Calculated properties

| Compound | System | Functional | Remark | d_NN(Fe–C) [Å] | Bond-stretching force constant k between Fe and its nearest C neighbor [eV/Å²] | Interatomic distance r between Fe and its 2nd–4th closest C atoms [Å] | Fe–C stretching force constant for the 2nd to 4th nearest C atoms [eV/Å²] | Nearest-neighbor Fe–Si distance (3 Si atoms) [Å] | Fe–Si stretching force constant for the 3 nearest Si neighbors [eV/Å²] |
|---|---|---|---|---|---|---|---|---|---|
| beta-SiC | Fe interstitial defect, charge q = 0, 2S = 2 | hybrid DFT (HSE06) | from a small supercell, whose images affect the defect strongly | 1.84 | 16.2 | 2.04 | 11.5 | 2.22 | 7.4 |